[HSE06] V_O–F complex near the a-HfO2/a-In3GaZn2O8 interface, 0.1 Å into the amorphous HfO2 from interface 1 (remark: one site in one model; a lower structure may be missing; not checked against measurements): passivation energy with respect to molecular F2 for E_F at midgap of amorphous In3GaZn2O8 (exothermic < 0) = -2.51 eV, ΔE_pass for HF → passivated defect + 1/2 H2, E_F at midgap of a-In3GaZn2O8 (negative = exothermic) = 0.39 eV
[r2SCAN] Si dangling bond (backed by three O) with added F near the interface of SiO2 on Si0.75Ge0.25(110) strained to Si, 4.3 Å into the amorphous SiO2 from interface 2 (remark: one site in one model; the site was built around H, so may be tight; a lower structure may be missing; not checked against measurements): final-minus-initial energy of the passivation reaction, exchanging atoms with molecular F2, at E_F = E_v + E_g/2 of Si0.75Ge0.25 = -6.17 eV, passivation reaction energy (negative if exothermic) from HF, releasing 1/2 H2 (Fermi level at mid-gap of Si0.75Ge0.25) = -3.35 eV
[HISS] N on O's site with added F near the interface of amorphous SiO2 on amorphous InGaZnO4 (model 2), 3.5 Å into the amorphous InGaZnO4 from interface 1 (remark: one site in one model; includes a wider rearrangement of the stack; an unsure charge correction; not checked against measurements): passivation energy with respect to molecular F2 for E_F at midgap of amorphous InGaZnO4 (exothermic < 0) = -6.10 eV, ΔE_pass for HF → passivated defect + 1/2 H2, E_F at midgap of a-InGaZnO4 (negative = exothermic) = -3.06 eV
[r2SCAN] Si dangling bond (backed by three C) with added F near the interface of nitrided SiO2 on the polar faces of 4H-SiC, 0.7 Å into the 4H-SiC from interface 1, the Si face, (0001), of 4H-SiC against nitrided SiO2 (remark: one site in one model; the site was built around H, so may be tight; a lower structure may be missing; not checked against measurements): reaction energy ΔE for passivation with F2 molecules as the atom reservoir (ΔE < 0 if exothermic, E_F at midgap in 4H-SiC) = -5.73 eV, passivation reaction energy (negative if exothermic) from HF, releasing 1/2 H2 (Fermi level at mid-gap of 4H-SiC) = -2.92 eV
[HSE06] a Ge dangling bond (backed by two Si and one Ge) with added F near the interface of SiO2 on relaxed Si0.25Ge0.75(001), 1.4 Å into the Si0.25Ge0.75 from interface 1 (remark: one site in one model; the site was built around H, so may be tight; a lower structure may be missing; not checked against measurements): final-minus-initial energy of the passivation reaction, exchanging atoms with molecular F2, at E_F = E_v + E_g/2 of Si0.25Ge0.75 = -3.78 eV, passivation reaction energy (negative if exothermic) from HF, releasing 1/2 H2 (Fermi level at mid-gap of Si0.25Ge0.75) = -0.88 eV
[HSE06] V_O–F complex near the a-Al2O3/a-InGaZnO4 interface, 6.6 Å into the amorphous InGaZnO4 from interface 2 (remark: one site in one model; a lower structure may be missing; not checked against measurements): passivation energy with respect to molecular F2 for E_F at midgap of amorphous InGaZnO4 (exothermic < 0) = -2.87 eV, ΔE_pass for HF → passivated defect + 1/2 H2, E_F at midgap of a-InGaZnO4 (negative = exothermic) = 0.04 eV
[HISS] near-interface O vacancy with F incorporated in an amorphous Al2O3/bixbyite In2O3(001) stack, 7.3 Å into the bixbyite In2O3 from interface 1 (remark: one site in one model; not checked against measurements): reaction energy ΔE for passivation with a reservoir of F2 molecules and the Fermi level in the middle of the bixbyite In2O3 band gap (exothermic if ΔE < 0) = -3.88 eV, passivation reaction energy (negative if exothermic) from HF, releasing 1/2 H2 (Fermi level at mid-gap of bixbyite In2O3) = -0.84 eV
[HISS] an O vacancy with added F near the interface of amorphous HfO2 on amorphous InGa3Zn2O8, 1.0 Å into the amorphous HfO2 from interface 1 (remark: one site in one model; includes a wider rearrangement of the stack; a lower structure may be missing; not checked against measurements): passivation energy with respect to molecular F2 for E_F at midgap of amorphous InGa3Zn2O8 (exothermic < 0) = -2.33 eV, ΔE_pass for HF → passivated defect + 1/2 H2, E_F at midgap of a-InGa3Zn2O8 (negative = exothermic) = 0.71 eV
[r2SCAN] a regular Si-Si bond with added 2 F near the interface of SiO2 on Si(001) (model 3), 1.6 Å into the Si from interface 1 (remark: one site in one model; not checked against measurements): reaction energy ΔE for passivation with a reservoir of F2 molecules (Fermi level in the middle of the silicon band gap, negative when exothermic) = -7.98 eV, passivation reaction energy (negative if exothermic) from 2 HF, releasing H2 (Fermi level at mid-gap of Si) = -2.34 eV
[HISS] O vacancy with added F near the interface of La-doped HfO2/SiO2 on Si(001), 0.2 Å into the amorphous HfO2 from interface 2, the first interface of SiO2 with HfO2 (remark: one site in one model; includes a wider rearrangement of the stack; a lower structure may be missing; not checked against measurements): reaction energy ΔE for passivation with a reservoir of F2 molecules (Fermi level in the middle of the silicon band gap, negative when exothermic) = -3.86 eV, reaction energy for passivation by HF with release of 1/2 H2 (E_F at Si mid-gap, negative = exothermic) = -0.82 eV
[HISS] a Si dangling bond (backed by two Ge and one Si) with added F near the interface of HfO2/SiO2 on Si0.75Ge0.25(001) strained to Si, 0.6 Å into the Si0.75Ge0.25 from interface 4, the lower (001) face of Si0.75Ge0.25 against SiO2 (remark: one site in one model; the site was built around H, so may be tight; a lower structure may be missing; not checked against measurements): final-minus-initial energy of the passivation reaction, exchanging atoms with molecular F2, at E_F = E_v + E_g/2 of Si0.75Ge0.25 = -4.84 eV, passivation reaction energy (negative if exothermic) from HF, releasing 1/2 H2 (Fermi level at mid-gap of Si0.75Ge0.25) = -1.80 eV
[HISS] In dangling bond (backed by two As and one O) with added F near the interface of HfO2 on In-terminated InAs(001), 0.2 Å into the InAs from interface 1, the upper cation-terminated (001) face of InAs against HfO2 (remark: one site in one model; the site was built around H, so may be tight; a lower structure may be missing; the passivant also bonds to other atoms; not checked against measurements): final-minus-initial energy of the passivation reaction, exchanging atoms with molecular F2, at E_F = E_v + E_g/2 of InAs = -3.52 eV, passivation reaction energy (negative if exothermic) from HF, releasing 1/2 H2 (Fermi level at mid-gap of InAs) = -0.48 eV
[HISS] an O vacancy with added F near the interface of amorphous HfO2 on amorphous InGaZnO4, 1.0 Å into the amorphous InGaZnO4 from interface 1 (remark: one site in one model; includes a wider rearrangement of the stack; a lower structure may be missing; not checked against measurements): passivation energy with respect to molecular F2 for E_F at midgap of amorphous InGaZnO4 (exothermic < 0) = -2.53 eV, ΔE_pass for HF → passivated defect + 1/2 H2, E_F at midgap of a-InGaZnO4 (negative = exothermic) = 0.51 eV
[r2SCAN] a Ge dangling bond (backed by three Ge) with added F near the interface of HfO2 on Ge(001), 0.6 Å into the Ge from interface 2, the lower (001) face of Ge against HfO2 (remark: one site in one model; the site was built around H, so may be tight; a lower structure may be missing; the passivant also bonds to other atoms; not checked against measurements): reaction energy ΔE for passivation with a reservoir of F2 molecules (Fermi level in the middle of the germanium band gap, negative when exothermic) = -3.80 eV, reaction energy for passivation by HF with release of 1/2 H2 (E_F at Ge mid-gap, negative = exothermic) = -0.99 eV
[HSE06] an O vacancy with added F near the interface of amorphous Al2O3 on β-Ga2O3(-201), 1.1 Å into the β-Ga2O3 from interface 1 (remark: one site in one model; not checked against measurements): passivation reaction energy (negative if exothermic) exchanging atoms with F2 molecules (Fermi level at mid-gap of β-Ga2O3) = -4.64 eV, passivation reaction energy (negative if exothermic) from HF, releasing 1/2 H2 (Fermi level at mid-gap of β-Ga2O3) = -1.74 eV
[HSE06] a Si dangling bond (backed by two Si and one O) with added F near the interface of Al2O3 on Si(001), 0.6 Å into the Si from interface 1, the upper (001) face of Si against Al2O3 (remark: one site in one model; the site was built around H, so may be tight; a lower structure may be missing; not checked against measurements): reaction energy ΔE for passivation with a reservoir of F2 molecules (Fermi level in the middle of the silicon band gap, negative when exothermic) = -4.97 eV, reaction energy for passivation by HF with release of 1/2 H2 (E_F at Si mid-gap, negative = exothermic) = -2.06 eV